First-principles data

When trigonal TiVSeTe3 in P3m1 is calculated with r²SCAN+rVV10, the average DOS within approximately ±0.2 eV of the Fermi level is 0.305 states/eV per atom, the near-EF spin polarization is 42.40 % and the maximum local spin moment is 1.323 μB.